DFT results

Q: What does r2SCAN on HSE06 geometries give for the B_Ga–Mn_Ga pair in gallium nitride (charge +2, spin 1, about Cs symmetry, nucleus: Ga with 4 N at 1.93 to 2.01 Å, 3.18 Å from the atom with the most spin, mean of 2 alike) (remark: the isotropic part lacks core polarization; in a test radical the isotropic part was over 25% off the all-electron value)?
A: The A_iso(⁶⁹Ga) is 30.3 MHz and the axial hyperfine coupling constant b of ⁶⁹Ga (with A∥ = a + 2b) is 2.40 MHz.

Q: What does HSE06 give for the Fe_Ga–Li_i pair in monoclinic gallium oxide (charge +1, spin 5/2, on the Ga site with 6 O at a mean 2.00 Å, about C1 symmetry, nucleus: Ga with 4 O at 1.83 to 1.86 Å, 3.3 Å from the atom with the most spin) (remark: the isotropic part lacks core polarization)?
A: The A_iso(⁶⁹Ga) is 5.27 MHz and the axial hyperfine coupling constant b of ⁶⁹Ga (with A∥ = a + 2b) is 0.80 MHz.